Calculated properties

ωB97M-V/C-PCM//B3LYP-D4 gives the reaction of H2O with Ti(OH)3(NHTiF3) in water to give Ti(OH)3(NH2) and TiF3(OH) (1 M undissociated species in pure water, implicit solvent only) (remark: checked against only a few measurements) a Gibbs free energy change for the reaction at 25 °C of -77.6 kJ/mol. ωB97M-V/SMD//B3LYP-D4 predicts that the reaction of HF with Al(OH)2(AsH2)(H2O) in water to give AsH3 and AlF(OH)2(H2O) (1 M undissociated species in pure water, implicit solvent only) (remark: checked against only a few measurements; the continuum hydrates HF too weakly) has a Gibbs free energy change for the reaction at 25 °C of -142.4 kJ/mol and an electronic energy of reaction of -135.2 kJ/mol. r2SCAN-D4/SMD//B3LYP-D4 gives the aqueous reaction H2O + Si(OH)3(Si(OH)3) → SiH(OH)3 + Si(OH)4 (1 M undissociated species in pure water, implicit solvent only) (remark: checked against only a few measurements) a Gibbs free energy change for the reaction at 25 °C of -137.9 kJ/mol. r2SCAN-D4/SMD//B3LYP-D4 gives the aqueous reaction Si(OH)(CH3)2(OSi(OH)3) + H2O2 → Si(OH)(CH3)2(OOH) + Si(OH)4 (undissociated molecules at 1 mol/L in pure water, no explicit solvent) (remark: checked against only a few measurements) a Gibbs free energy change for the reaction at 25 °C of 16.3 kJ/mol. ωB97M-V/SMD//B3LYP-D4 predicts that the reaction of HF with Si(OH)3(SiH2PH2) in water to give SiF(OH)3 and SiH3(PH2) (1 M undissociated species in pure water, implicit solvent only) (remark: checked against only a few measurements; the continuum hydrates HF too weakly) has a Gibbs free energy change for the reaction at 25 °C of -161.9 kJ/mol and an electronic energy of reaction of -149.8 kJ/mol. DLPNO-CCSD(T)/CBS//B3LYP-D4 plus ωB97M-V/SMD solvation gives the aqueous reaction H3PO4 + Sc(OH)2(NHScCl2(H2O))(H2O) → ScCl2(OP(O)(OH)2)(H2O) + Sc(OH)2(NH2)(H2O) (1 M undissociated species in pure water, implicit solvent only) (remark: checked against only a few measurements) a Gibbs free energy change for the reaction at 25 °C of -76.6 kJ/mol. LC-ωPBE-D3(BJ)/SMD//B3LYP-D4 predicts that the reaction of CH3C(O)OOH with SiF3(SiH2CH3) in water to give CH3COOH and SiF3(OSiH2CH3) (1 M undissociated species in pure water, implicit solvent only) (remark: checked against only a few measurements) has a Gibbs free energy change for the reaction at 25 °C of -539.1 kJ/mol. DLPNO-CCSD(T)/CBS//B3LYP-D4 plus ωB97M-V/SMD solvation gives the reaction of HBr with Zn(OH)(TeH)(H2O)2 in water to give ZnBr(OH)(H2O)2 and TeH2 (1 M undissociated species in pure water, implicit solvent only) (remark: checked against only a few measurements) a Gibbs free energy change for the reaction at 25 °C of -47.7 kJ/mol. DLPNO-CCSD(T)/CBS//B3LYP-D4 plus ωB97M-V/SMD solvation predicts that the aqueous reaction HOCl + H16Si10 (SMILES [SiH2]1[SiH]2[SiH2][SiH]3[SiH2][SiH]1[SiH2][SiH]([SiH2]2)[SiH2]3) → HCl + H16OSi10 (SMILES O[Si]12[SiH2][SiH]3[SiH2][SiH]([SiH2][SiH]([SiH2]3)[SiH2]1)[SiH2]2) (1 M undissociated species in pure water, implicit solvent only) (remark: checked against only a few measurements) has a Gibbs free energy change for the reaction at 25 °C of -313.8 kJ/mol. LC-ωPBE-D3(BJ)/SMD//B3LYP-D4 gives the aqueous reaction Si(OH)3(OC(O)(CH3)) + HF → CH3COOH + SiF(OH)3 (undissociated molecules at 1 mol/L in pure water, no explicit solvent) (remark: checked against only a few measurements; the continuum hydrates HF too weakly) a Gibbs free energy change for the reaction at 25 °C of -57.1 kJ/mol. ωB97M-V/SMD//B3LYP-D4 gives the aqueous reaction Si(CH3)2(OSiH3)(CH=CH2) + HF → SiF(CH3)2(CH=CH2) + SiH3(OH) (1 M undissociated species in pure water, implicit solvent only) (remark: checked against only a few measurements; the continuum hydrates HF too weakly) a Gibbs free energy change for the reaction at 25 °C of -35.5 kJ/mol and an electronic energy of reaction of -29.9 kJ/mol. PBE0-D3(BJ)/SMD//B3LYP-D4 predicts that the reaction H3PO4 + SiF3(OHf(OH)3) → SiF3(OP(O)(OH)2) + Hf(OH)4 in aqueous solution (1 M undissociated species in pure water, implicit solvent only) (remark: checked against only a few measurements) has a Gibbs free energy change for the reaction at 25 °C of 52.3 kJ/mol. r2SCAN-D4/SMD//B3LYP-D4 gives the reaction of HF with SiH2F(SiH3) in water to give SiHF2(SiH3) and H2 (1 M undissociated species in pure water, implicit solvent only) (remark: checked against only a few measurements; the continuum hydrates HF too weakly) a Gibbs free energy change for the reaction at 25 °C of -114.7 kJ/mol. DLPNO-CCSD(T)/CBS//B3LYP-D4 plus ωB97M-V/SMD solvation predicts that the reaction of S(O)2(OH)(OOH) with SiH(OH)(SiH3)2 in water to give H2SO4 and SiH(OH)(SiH3)(OSiH3) (1 M undissociated species in pure water, implicit solvent only) (remark: checked against only a few measurements) has a Gibbs free energy change for the reaction at 25 °C of -556.3 kJ/mol. r2SCAN-D4/SMD//B3LYP-D4 gives the aqueous reaction H3PO4 + Sc(OH)2(NHScF(OH)(H2O))(H2O) → ScF(OH)(OP(O)(OH)2)(H2O) + Sc(OH)2(NH2)(H2O) (1 M undissociated species in pure water, implicit solvent only) (remark: checked against only a few measurements) a Gibbs free energy change for the reaction at 25 °C of -98.4 kJ/mol. r2SCAN-D4/SMD//B3LYP-D4 predicts that the reaction of NH2OH with SiH3(GeH3) in water to give GeH3(ONH2) and SiH4 (1 M undissociated species in pure water, implicit solvent only) (remark: checked against only a few measurements) has a Gibbs free energy change for the reaction at 25 °C of 0.5 kJ/mol. LC-ωPBE-D3(BJ)/SMD//B3LYP-D4 gives the reaction of HCl with Ge(OH)(OGeOH) in water to give GeCl(OH) and Ge(OH)2 (1 M undissociated species in pure water, implicit solvent only) (remark: checked against only a few measurements) a Gibbs free energy change for the reaction at 25 °C of -39.5 kJ/mol. ωB97M-V/SMD//B3LYP-D4 predicts that the aqueous reaction HF + SiF3(C(SiH3)3) → SiF4 + SiH3(CH(SiH3)2) (1 M undissociated species in pure water, implicit solvent only) (remark: checked against only a few measurements; the continuum hydrates HF too weakly) has a Gibbs free energy change for the reaction at 25 °C of -94.0 kJ/mol and an electronic energy of reaction of -81.8 kJ/mol. ωB97M-V/SMD//B3LYP-D4 gives the reaction SiF3(Ge(GeH3)3) + H2O2 ⟶ SiF3(OGe(GeH3)3) + H2O (aqueous) (1 M undissociated species in pure water, implicit solvent only) (remark: checked against only a few measurements) a Gibbs free energy change for the reaction at 25 °C of -448.4 kJ/mol and an electronic energy of reaction of -461.0 kJ/mol. DLPNO-CCSD(T)/CBS//B3LYP-D4 plus ωB97M-V/SMD solvation predicts that the reaction of H2O2 with GeF(OH)(SiH3)2 in water to give H2O and GeF(OH)(SiH3)(OSiH3) (1 M undissociated species in pure water, implicit solvent only) (remark: checked against only a few measurements) has a Gibbs free energy change for the reaction at 25 °C of -464.5 kJ/mol. ωB97M-V/SMD//B3LYP-D4 gives the aqueous reaction H2O2 + H16GeO2Si9 (SMILES [OH][Ge]1([OH])[SiH]2[SiH2][SiH]3[SiH2][SiH]([SiH2]2)[SiH2][SiH]1[SiH2]3) → H2O + H16GeO3Si9 (SMILES [OH][Ge]1([OH])[O][SiH]2[SiH2][SiH]3[SiH2][SiH]([SiH2]2)[SiH2][SiH]1[SiH2]3) (1 M undissociated species in pure water, implicit solvent only) (remark: checked against only a few measurements) a Gibbs free energy change for the reaction at 25 °C of -431.3 kJ/mol and an electronic energy of reaction of -445.1 kJ/mol. ωB97M-V/SMD//B3LYP-D4 predicts that the aqueous reaction SiF3(CH2NH2) + H2O → CH3(NH2) + SiF3(OH) (undissociated molecules at 1 mol/L in pure water, no explicit solvent) (remark: checked against only a few measurements) has a Gibbs free energy change for the reaction at 25 °C of -104.3 kJ/mol and an electronic energy of reaction of -94.0 kJ/mol. DLPNO-CCSD(T)/CBS//B3LYP-D4 plus ωB97M-V/SMD solvation predicts that the reaction of CH3C(O)OOH with GeH2F(SiH3) in water to give CH3COOH and GeH2F(OSiH3) (1 M undissociated species in pure water, implicit solvent only) (remark: checked against only a few measurements) has a Gibbs free energy change for the reaction at 25 °C of -456.2 kJ/mol. LC-ωPBE-D3(BJ)/SMD//B3LYP-D4 gives the reaction of SiF3(SiH2PH2) with H2O in water to give SiF3(OH) and SiH3(PH2) (1 M undissociated species in pure water, implicit solvent only) (remark: checked against only a few measurements) a Gibbs free energy change for the reaction at 25 °C of -105.0 kJ/mol.